Calculated properties

Hf3Ta4C7 (P-1), Sc incorporated on the Hf sublattice (ScHf) (site 2 of 2), sublattice concentration 1/6 by HSEsol => electronic DOS in a window of about ±0.4 eV centered on the Fermi energy 0.217 states/eV per atom
AlB2-type CrB2 (P6/mmm), P incorporated on the B sublattice (PB), doped with 12.5% phosphorus by DFT-r2SCAN => lattice parameter a 3.071 Å, cell length c 3.170 Å, average distance from the dopant site to its 3 nearest neighbors 1.889 Å, lattice volume change on a per-atom basis 10.14 %
Mg2YPd4Al(11-20) (R-3m), 11.3 Å thick film by DFT-PBEsol => calculated band-gap energy 0.00 eV
Ti2AlC MAX phase (P63/mmc), N substituting for C, 1 in 8 by DFT-PBEsol => energy of substitution -2.26 eV
SnGe5Se3Te3 (Cm) by MACE-MPA-0 (machine-learned potential) => formation energy per atom -0.20 eV atom⁻¹
tetragonal LiLuF4(101), 9.2 Å thick film by DFT-r2SCAN => ionization energy 8.27 eV
LuPdAu3 (Cm) by HISS => electronic DOS in a window of about ±0.4 eV centered on the Fermi energy 0.298 states/eV per atom
Ni2AgCuAl6 (P3m1) by DFT-PBEsol => formation energy per atom -0.36 eV atom⁻¹
TiWPt2Si4 (P4/mmm), neutral W vacancy (VW), 32-atom supercell by r2SCAN+SOC => electronic DOS in a window of about ±0.4 eV centered on the Fermi energy 0.451 states/eV per atom
FeN2 (Pnnm) by DFT-HSE06 => calculated band-gap energy 0.00 eV
CsRbPdS2(100) (Imm2), 11.0 Å thick film by mTASK => ionization energy 1.81 eV
Cr5Te4Se4 (C2/m), I incorporated on the Te sublattice (ITe), sublattice concentration 1/8 by DFT-r2SCAN => electronic DOS in a window of about ±0.4 eV centered on the Fermi energy 0.257 states/eV per atom, spin polarisation in the vicinity of the Fermi level 70.86 %, net spin magnetisation per cell 29.26 Bohr magnetons, maximum site-projected spin moment 3.263 Bohr magnetons
LaSc2Ga2 (I4/mmm) by PET-OMAD-S (machine-learned potential) => C11 56.93 GPa, C12 69.82 GPa, C13 46.24 GPa, C33 102.1 GPa, C44 19.88 GPa
KGaPo2(101) (I4/mcm), 5.5 Å thick film by DFT-HSE06 => ionization energy 4.66 eV
Co3Cu3S8 (R-3m), neutral S vacancy (next to 2 Co and 2 Cu), 28-atom cell by DFT-HSE06 => electronic DOS in a window of about ±0.4 eV centered on the Fermi energy 0.235 states/eV per atom
In4Sn5 (C2/m) by DFT-r2SCAN => electronic DOS in a window of about ±0.2 eV centered on the Fermi energy 0.444 states/eV per atom
ScCuZnAl (F-43m), Mn incorporated on the Sc sublattice (MnSc), sublattice concentration 1/8 by DFT-HSE06 => electronic DOS in a window of about ±0.4 eV centered on the Fermi energy 0.233 states/eV per atom, spin polarisation in the vicinity of the Fermi level -0.10 %, net spin magnetisation per cell 4.643 Bohr magnetons, maximum site-projected spin moment 4.172 Bohr magnetons
RbSbS2 (P-1), neutral Sb interstitial, 32-atom cell, from the pure elements by DFT-HSE06 (remark: doubtful: it includes the strain energy of another functional's geometry) => formation enthalpy 2.35 eV
FrGaS2 (C2/c), (001) surface, 8.2 Å film by DFT-PBEsol => surface energy 0.43 J m⁻²
MgRh3In2(110) (P4/mmm), 6.7 Å thick film by DFT-r2SCAN => surface energy 1.53 J m⁻²
Zr2Nb2CN (P4mm), Hf incorporated on the Zr sublattice (HfZr) (next to 1 N), doped with 5.56% hafnium by r2SCAN+SOC => electronic DOS in a window of about ±0.4 eV centered on the Fermi energy 0.628 states/eV per atom
D019 Ni3In, Au incorporated on the Ni sublattice (AuNi), sublattice concentration 1/18 by DFT-PBEsol => energy of substitution 0.14 eV
Fr4RbBr5(001) (Immm), 12.8 Å thick film by HISS => conduction band minimum below the vacuum level 1.60 eV
RbVP2S7 (C2) by r2SCAN+D3(BJ) => maximum site-projected spin moment 1.806 Bohr magnetons
RuNi5Cu2 (Immm) by DFT-r2SCAN => formation energy per atom 0.10 eV atom⁻¹
In5N2P3(010) (Cm), 5.8 Å thick film by SevenNet-l3i5 (machine-learned potential) => surface energy 0.65 J m⁻²
Hf6NbC7 (R-3m), neutral C interstitial, 42-atom cell by r2SCAN+rVV10 => electronic DOS in a window of about ±0.4 eV centered on the Fermi energy 0.190 states/eV per atom
TlCdSbCl6(11-20) (P312), 10.2 Å thick film by DFT-r2SCAN => surface energy 0.14 J m⁻²
Hf2TiSe6, sheet by r2SCAN+D3(BJ) => conduction band minimum below the vacuum level 5.24 eV
FeIn3 (P42/mnm) by PET-OMat-S (machine-learned potential) => V/N 21.2 Å^3/atom
AgAuAl2O4(11-20) (P-6m2), 4.3 Å thick film by SevenNet-l3i5 (machine-learned potential) => surface energy 1.20 J m⁻²
Ba3Ca4(001) (I4/mmm), 15.5 Å thick film by PET-MAD-S 1.6 (machine-learned potential) => surface energy 0.28 J m⁻²